DFT results

[optB88-vdW//r²SCAN+rVV10] dried amorphous SiO2 surface exposing strained Si sites (free OH density 1.4 nm⁻²), reaction O-H* + Mo(PhEt)2 → O-Mo(PhEt)(PhEt·H)* (Mo(PhEt)2 = bis(ethylbenzene)molybdenum), 1.45 nm² cell (remark: not checked against measurements; one patch of a glass that a learned potential made; the slab has a lower form): reaction energy from the separated reactants to the adsorbed products = -0.87 eV
[optB88-vdW//r²SCAN+rVV10] clean TiN(100) surface, reaction MoCl5 → MoCl4* + Cl* at a full inhibitor layer of diethyl disulfide (bound by Et2S2 → 2 C2H5S*; 2.8 per nm²), 1.78 nm² cell (remark: not checked against measurements; other bonds change too): reaction energy from the separated reactants to the adsorbed products = -1.73 eV
[r²SCAN+rVV10] 2×1-reconstructed Si(100) with both atoms of each dimer terminated by one H apiece, reaction Si-H* + Hf(OiPr)4 → Si-Hf(OiPr)3* + iPrOH (Hf(OiPr)4 = tetraisopropoxohafnium), 2.36 nm² cell (remark: not checked against measurements): reaction energy from the separated reactants to the adsorbed products = -0.01 eV, overall reaction energy, separated reactants to separated products = 0.57 eV, desorption energy E_des of the gas-phase product = 0.58 eV
[rev-vdW-DF2//r²SCAN+rVV10] amorphous WO3 with an OH density of 4.1 nm⁻², as a model of native W oxide, reaction MoCl5 → MoCl4* + Cl* at a full inhibitor layer of acetic acid (bound by AcOH + OH* → C2H3O2* + H2O; 3.4 per nm²), less one molecule per cell,, 1.46 nm² cell (remark: not checked against measurements; one patch of a glass that a learned potential made): reaction energy from the separated reactants to the adsorbed products = -1.09 eV